DFT (r2SCAN) run on amorphous InGaZnO4, O atom (bonded to 1 Ga and 2 Zn; 2.98 Å from the defect) at an O vacancy holding one H (charge -1; as H on metal; the missing O was bonded to 2 In, 1 Ga and 1 Zn; nearest metals Zn at 1.6 Å, Ga at 2.2 Å, In at 2.4 Å, Ga at 3.1 Å and In at 3.3 Å) (remark: not checked against measurements; a learned potential made the glass; metals trap two of the electrons, and in HSE06 such forms are almost never as stable as charge +1; without the cell's charged background, about 0.2 eV higher per unit of positive charge; with the core hole its sign may differ) finished: initial-state contribution to the O 1s binding energy shift from the average over O atoms in the defect-free film = -0.46 eV, O 1s binding energy shift in the initial-state approximation, relative to the same atom without the defect = -0.17 eV
LAK on r2SCAN geometries run on amorphous ternary oxide containing gallium and zinc in a mole ratio of 2 to 1, Ga atom (bonded to 4 O; 3.97 Å from the defect) at interstitial H (charge +1; as a hydroxyl; nearest metals Zn at 2.3 Å, Ga at 2.4 Å, Zn at 2.6 Å, Zn at 2.8 Å and Ga at 3.1 Å) (remark: such values missed their lab check; a learned potential made the glass) finished: C_Q(⁷¹Ga) = 14.8 MHz
DFT (r2SCAN) run on silicon at the coincidence-lattice interface of copper (111) with the (0001) face of β-phase Si3N4, one impurity atom per 0.50 nm², near-coincidence match of 9:1 surface cells, in-plane rotation 0°, misfit accommodated by straining Si3N4 -0.3% and -0.3% (remark: not checked against measurements; an idealized interface, with no sites tried inside the Si3N4; the conductor would break within itself first; the fracture surfaces are metastable) finished: free-surface segregation energy of a solute from a substitutional site in bulk Cu to the Cu fracture surface (negative if bound) = -0.44 eV
r2SCAN+rVV10 run on polar Pca2₁ phase of ZrO2 with 6.25 cat.% Ti, εxx = εyy = +3% referred to the polar phase's (111) plane, this phase's own lowest-energy orientation, one SQS realization, Zr30Ti2O64 (remark: the best-oriented polar phase is strongly distorted) finished: effective coordination number of titanium = 5.4, average bond length of Ti = 1.970 Å, effective coordination number of zirconium = 6.3, average bond length of Zr = 2.140 Å, effective coordination number of oxygen = 3.1, average bond length of O = 2.128 Å